Computed values

calcium diantimonide (CaSb2) [Cmcm, No. 63], (100) surface, 6.8 Å film / DFT (PBE) (remark: doubtful: it includes the strain energy of another functional's geometry) / surface energy: 0.7 J/m2
Ti2Cd intermetallic [I4/mmm, No. 139], (110) surface, 6.1 Å film / PET-OMat-S (machine-learned potential) / surface energy: 1.5 J/m2